Calculated properties

Crystal	Symmetry	Functional	Modulus of rigidity [GPa]	Young's modulus [GPa]	Poisson's ratio	ρ [g/cc]	Bulk modulus (K) [GPa]	Universal anisotropy index A^U
InMo6S8	R-3	r2SCAN meta-GGA	19.9	54.7	0.37	5.65	70.0	8.3